Ruddlesden-Popper form of Sr4Ti3O10, (001) layer biaxially strained by +0.5%, I4/mmm space group by r2SCAN+rVV10 (remark: not checked against measurements) => effective co-ordination number of titanium 6, largest titanium shift from the ideal position 0.05 Å, largest oxygen shift from the ideal position 0.06 Å
osbornite (titanium nitride), Si-for-N substitution (SiN) by RPBE (remark: not checked against measurements) => relaxation volume ΔV_rel 13.0 Å^3, dE_f/dε for biaxial strain in the (001) plane, tension positive -329 meV/%, formation energy change per unit tensile strain under [100] uniaxial stress -134 meV/%
Mg in place of Ga with additional H near the interface of amorphous SiO2 atop amorphous InGaZnO4 in model 2, d_int = 3.9 Å (in a-InGaZnO4, from interface #1) by hybrid DFT (HSE06) (remark: one site in one model; not checked against measurements) => detachment energy of hydrogen as a free atom, with the charge state staying at +1 3.56 eV, detachment energy of hydrogen as a free atom, with the charge state staying at 0 4.81 eV, binding energy of H relative to a free H atom (positive if bound), Fermi level at the VBM of amorphous InGaZnO4 5.13 eV, energy gain on capture of a free H atom (positive if bound), Fermi level at the centre of the a-InGaZnO4 gap 4.41 eV, energy required to remove the H atom to a free atom, with the Fermi level at the CBM of amorphous InGaZnO4 3.24 eV
polar orthorhombic (Pca21) Hf0.5Zr0.5O2 with Ca on 3.12% of the cation sites and compensating vacancies on 1.56% of the O sites, (111) film at -3% biaxial strain, one quasi-random Zr16Hf15CaO63 cell, uniform polarization reversal with the polar and spacer layers swapping roles by HSE06 on r2SCAN+rVV10 geometries => theoretical band gap (at the transition state) 5.23 eV
reaction Cu(dmap)2* + H* → Cu(dmap)* + Hdmap* on Cu(111), Hdmap: 1-dimethylamino-2-propanol, dmap: 1-dimethylamino-2-propoxide by harmonic transition-state theory on optB88-vdW//rev-vdW-DF2 (remark: the same calculation in rev-vdW-DF2 missed its lab check on barriers; the saddle is only one stage's, and another may be higher; DFT didn't follow the whole path) => log10 k_fwd (s⁻¹ per site, unit coverages) at 200 °C 5.6, log10 k_fwd (s⁻¹ per site, unit coverages) at 300 °C 7.0, log10 k_fwd (s⁻¹ per site, unit coverages) at 400 °C 8.0, log10 of the reverse rate constant in s⁻¹ at 300 °C, per site at unit coverages 6.4
dipolar dissociation (DD) channel e⁻ + As(OH)3 → [OH]⁻ + [As(OH)2]⁺ + e⁻ (gas phase) by CCSD(T)//ωB97X-D3(BJ) (remark: not checked against measurements) => thermochemical reaction threshold ΔE(0 K) 9.67 eV
silver atom replacing molybdenum in a free-standing 2H-MoS2 monolayer by r2SCAN+rVV10 (remark: a lower bound, as the guest's own compounds aren't counted; not checked against measurements) => energy of formation when neutral, molybdenum-rich, taking silver from its fcc crystal 6.97 eV, energy of formation when neutral, sulfur-rich, taking silver from its fcc crystal 4.20 eV
reaction Ru(EtCp)2* → Ru(cyclo[C(CHCH3)CHCHCHCH])(EtCp)* + H* on Ru(0001) precovered with 10.1 H per nm², periodic surface cell of 1.59 square nanometres by rev-vdW-DF2 (remark: this method missed its lab check on clean surfaces' barriers; the search may have missed a lower arrangement of the layer; any barrier to entering the layer is left out) => transition-state energy relative to the gas-phase reactant -0.74 eV
hydroxyl-terminated hexagonal La2O3(0001) with a surface OH density of 10.0 nm⁻² by HSE06 ΔSCF on r2SCAN+rVV10 geometries (remark: its lab check passed, but had no case like this; one of several forms of this termination; the surface is metastable, as it has a lower form; the substrate's O line converged slowly) => O 1s binding energy (interior line, about 6 Å deep, referenced to the vacuum level, calibrated to one measured line) 532.00 eV
monoclinic HfO2 [P21/c], Sn on Hf's site next to interstitial O, charge -2 by DFT (r2SCAN) => q_Bader(O) averaged over 2 atoms 1.6 Å from the defect center -1.28 e, net atomic charge from Bader analysis for one O atom 2.0 Å from the center of the defect -1.34 e, net atomic charge from Bader analysis for one O atom 2.1 Å from the center of the defect -1.34 e, net atomic charge from Bader analysis for one Hf atom 2.1 Å from the center of the defect 2.64 e, net atomic charge from Bader analysis for one O atom 2.2 Å from the center of the defect -1.29 e, net atomic charge from Bader analysis for one Hf atom 2.3 Å from the center of the defect 2.62 e
wurtzite aluminum nitride [P63mc], Sb-for-Al substitution (SbAl), q = -2, w/o free-carrier scattering, directional avg. by PBEsol (partly with r2SCAN force constants) + T-matrix and Boltzmann transport (remark: the same calculation in r2SCAN missed its lab check on dopants that give free carriers; the defect's scattering is probably a little low; from a small supercell, whose images affect the defect strongly) => defect density threshold for 10% suppression of κph at T = 300 K 1.3e+18 per cm³, defect density threshold for 50% suppression of κph at T = 300 K 2e+19 per cm³
Al(111) slab, initially bare, with S surface coverage of 10.9 atoms per square nanometre, reaction S(g) → S(surface), in-plane supercell area: 0.83 nm2 by r2SCAN+rVV10 (remark: this method missed its lab check; a rebuilt layer, which a real surface needn't reach) => mean differential reaction energy over the range from zero to this coverage -5.01 eV
β-silicon nitride [P63/m], C-for-N substitution (CN), N Wyckoff position 2c (on the triad axis), defect charge: 0, unpaired electrons: 1 by DFT (r2SCAN) => distance of the carbon atom from its nominal lattice position 0.00 Å
an O vacancy in amorphous In-Ga oxide (In:Ga = 1:5), 180-atom sample no. 1 by HSE06 (relaxed in HSE06) + transition-state theory with r2SCAN prefactors (remark: a learned potential made the glass; not checked against measurements) => lg(D / cm² s⁻¹) at 100 °C for q = +2 -23.2, lg(D / cm² s⁻¹) at 200 °C for q = +2 -18.7, lg(D / cm² s⁻¹) at 300 °C for q = +2 -15.7, lg(D / cm² s⁻¹) at 400 °C for q = +2 -13.6
amorphous Al2O3 film surface with an areal OH density of 7.2/nm², reaction C3H9OSi* + H2 → C3H10OSi + H* at a full inhibitor layer of (dimethylamino)trimethylsilane (bound by SiMe3(NMe2) + H* → SiC3H9* + C2H7N; 2.7 per nm²), 1.11 nm² periodic slab model by HSE06-D3(BJ)//r2SCAN+rVV10 (remark: r2SCAN+rVV10 missed its lab check on layers' densities and losses; one patch of a glass that a learned potential made; the slab has a lower form) => activation barrier relative to the adsorbed state 2.01 eV, ΔETS (vs. separated reactants) 1.87 eV, reaction energy from the separated reactants to the adsorbed products 1.54 eV, reaction energy between isolated reactants and isolated products 1.99 eV, byproduct desorption energy, E_des 0.45 eV
H/Si(111) (initially one H atop each surface Si) with 7.8 × 10¹⁴ cm⁻² of the H replaced by F, recoil ejection of SiF from the surface, 7.607 eV center-of-mass recoil of SiF along the outward normal, with its Si atom 1.61 Å below the highest atom and 3 Si-Si bonds to the substrate, cell area 1.15 nm², T = 0 K, one trajectory by r2SCAN molecular dynamics => rise in potential energy 114.76 fs into the simulation 6.30 eV
cobalt disilicide [Fm-3m], C1 (fluorite) structure, hydrostatic pressure held at 8 GPa, pulled along [111] with the remaining stresses relaxed to that hydrostatic state, stress and strain zeroed after pressurization by DFT (r2SCAN) => dilatation at 1% applied strain in tension 0.4 %, dilatation at 2.5% applied strain in tension 1.0 %, dilatation at 5% applied strain in tension 1.9 %, dilatation at 7.5% applied strain in tension 2.6 %, dilatation at 8.8% applied strain in tension 2.9 %, dilatation at 9.4% applied strain in tension 3.1 %
amorphous In-Ga oxide (In:Ga = 2:1), In atom (neighbours O at 2.12, 2.14, 2.15, 2.16 and 2.25 Å; nearest metal In at 3.21 Å; 4.45 Å from the defect) at an O vacancy (charge +1; the missing O was bonded to 2 In and 1 Ga; nearest metals In at 1.8 Å, In at 2.1 Å, Ga at 2.6 Å, Ga at 3.2 Å and Ga at 3.4 Å) by LAK on r2SCAN geometries (remark: not checked against measurements; a learned potential made the glass; the isotropic part lacks core polarization; this form is never the stable one in HSE06) => ¹¹⁵In isotropic hyperfine coupling constant 63.2 MHz, smallest-magnitude eigenvalue of the In-115 hyperfine matrix 62.5 MHz, principal ¹¹⁵In hyperfine coupling constant of intermediate magnitude 63.0 MHz, ¹¹⁵In hyperfine interaction along the principal axis of strongest coupling 64.0 MHz
gaseous OsOF3, name: trifluorooxoosmium by ωB97X-D3(BJ) => d(Os–O) 1.645 Å, r(Os-F) (center to ligand) 1.849 Å, smallest angle between two Os–F bonds at the same Os atom 84 degrees, widest F–Os–F angle 158 degrees, θ_min(F–Os–O) 99 degrees, largest F–Os–O bond angle 154 degrees
α-cristobalite SiO2(101) with 4.9 single silanols per nm², C atom (in a molecule with no bond to the surface; bonded to H and 2 C) of intact adsorbed 2,2,6,6-tetramethyl-3,5-heptanedione (enol), coverage 0.61 per nm² by HSE06 ΔSCF on r2SCAN+rVV10 geometries (remark: its lab check passed, but had no case like this) => binding energy Eb of the carbon 1s level with respect to the vacuum level of the surface without adsorbates (calibrated to one measured line) 290.22 eV
polar α-In2Se3-type monolayer In2S3 covered with a monolayer of MoSe2, commensurate 2×2/√3×√3 heterobilayer, twist angle 30°, strain applied to the polar layer, whose dipole points away from MoSe2 on its 6-fold coordinated face by r2SCAN+rVV10 (remark: not checked against measurements; rough, as the gap is nearly or fully closed) => MoSe2 VB edge position relative to E_vac below the polar layer -4.082 eV, conduction band offset ΔEc (MoSe2 minus polar layer) 1.442 eV, lowest conduction-band energy of MoSe2 referred to the vacuum on the polar-layer side of the heterostructure -2.496 eV
amorphous Si40O70 cell representing SiOₓ at x = 1.75, reaction Si-Si + HF → Si-F + H-Si of one molecule with one Si-Si bond, at one 2.38 Å bond picked as typical, with the attacked Si bonded to 3 O and 1 Si, and the leaving Si to 3 O and 1 Si at angles of 109°, 110° and 117° to the bond, in the product by r2SCAN+rVV10 (remark: the glass is a bond-switching model) => net Bader charge of the silicon atom under attack 3.27 e, leaving Si Bader charge 3.12 e, Bader charge on the F atom of the molecule -0.86 e, net Bader charge on the transferring H -0.65 e
Si/Ti co-doped tetragonal HfO2 (P42/nmc) with 3.12% Si and 3.12% Ti on the cation sites, zero stress, one Hf30SiTiO64 special quasirandom structure (SQS) by r2SCAN+rVV10 (remark: the tetragonal cell is distorted, and is tetragonal only on average) => average Bader charge per Si atom 3.31 e, average Bader charge per Hf atom 2.74 e, average Bader charge per Ti atom 2.35 e, average Bader charge per O atom -1.37 e
the gas-phase reaction WO(OEt)4 → WO(OEt)3 + OEt by a collision-limit estimate on ωB97M(2)//PBE0-D3(BJ) (remark: not checked against measurements) => log10 of the upper limit to the high-pressure-limit rate constant (s⁻¹) at 200 °C -20.3, log10 of the upper limit to the high-pressure-limit rate constant (s⁻¹) at 300 °C -13.1, log10 of the upper limit to the high-pressure-limit rate constant (s⁻¹) at 400 °C -8.0
decomposition of surface-bound CH3NH2 to surface-bound CH3NH and hydrogen adatom on Mo(111) by harmonic transition-state theory on RPBE//rev-vdW-DF2 => log10 of the forward rate constant in s⁻¹ at 200 °C 3.8, log10 of the forward rate constant in s⁻¹ at 300 °C 5.2, log10 of the forward rate constant in s⁻¹ at 400 °C 6.3, log10 of the reverse rate constant in s⁻¹ at 300 °C, per site at unit coverages 0.5, log10 of the reactive uptake coefficient per gas-surface collision at T = 300 °C -5.0
L12 zirconium trialuminide by RPBE (remark: not checked against measurements) => areal ballistic conductance for transport normal to the (001) plane 0.772 ×10¹⁵ S/m², areal ballistic conductance for transport normal to the (110) plane 0.770 ×10¹⁵ S/m², areal ballistic conductance for transport normal to the (111) plane 0.763 ×10¹⁵ S/m², average Sharvin conductance per unit area over all plane orientations 0.772 ×10¹⁵ S/m²
HfCl4 over W(110) half covered by a (2×1) O adlayer in threefold hollows, coverage 0.88 per nm², reacted: split into HfCl3 (on O and W) and Cl (on W), 1 Hf-Cl bond opened by rev-vdW-DF2 (remark: not checked against measurements; other products may be lower) => reactive adsorption energy relative to the gas-phase molecule (negative = exothermic) -2.06 eV
an O vacancy near the interface of amorphous HfO2 on amorphous InGaZn4O7, 5.5 Å into the amorphous HfO2 from interface 2, total charge +1, reaction: H in the O vacancy → the vacancy + H on a nearby anion by hybrid DFT (HSE06) (remark: one path at one site in one model; may include a change elsewhere in the stack; not checked against measurements) => ETS − EIS 2.65 eV
Ir(cyclo[CH2CHCHCHCHCH])/Ir(111) by RPBE//rev-vdW-DF2 (remark: the same calculation in rev-vdW-DF2 missed its lab check) => formation energy, ΔE_form, using solid Ir, CH4 gas and H2 gas as references 7.29 eV
bare Pt(111), reaction Hf(OtBu)4 → Hf(OtBu)3* + OtBu* (Hf(OtBu)4 = tetrakis(tert-butoxo)hafnium), 1.67 nm² cell by optB88-vdW//r2SCAN+rVV10 (remark: r2SCAN+rVV10 missed its lab check on barriers; its electronic state is in doubt; the saddle may be that of another motion) => activation barrier relative to the adsorbed state 0.83 eV, ΔETS (vs. separated reactants) -1.47 eV
4H-silicon carbide, Cu-for-Si substitution (CuSi), 2b site, CN = 4 (C), d_avg = 1.89 Å by hybrid DFT (HSE06) (remark: this method missed its lab check on levels) => zero-phonon energy for electron capture at a centre of charge 0 1.86 eV, Franck–Condon shift for electron capture at charge 0 0.26 eV, average phonon energy for electron capture in charge state 0 80 meV, lower bound on the Huang–Rhys factor S for electron capture in charge state 0 3.3, classical barrier for nonradiative electron capture in the 0 charge state 2.42 eV, vertical emission energy for radiative electron capture by the 0 state 1.59 eV
amorphous InGaZnO4 (cooled at 270 K/ps), In atom (with a share of the trapped electrons; neighbours O at 2.22, 2.32 and 2.34 Å; nearest metal Zn at 2.77 Å; 4.44 Å from the defect) at interstitial H (charge -1; as a hydroxyl; nearest metals Ga at 2.4 Å, In at 2.5 Å, Zn at 2.5 Å, In at 2.8 Å and In at 2.8 Å) by r2SCAN ΔSCF (remark: not checked against measurements; a learned potential made the glass; metals trap two of the electrons, and in HSE06 such forms are almost never as stable as charge +1; includes a lasting rearrangement of the glass; without the cell's charged background, about 0.2 eV higher per unit of positive charge) => XPS chemical shift ΔEb of the In 3d level relative to its mean in the defect-free film -0.18 eV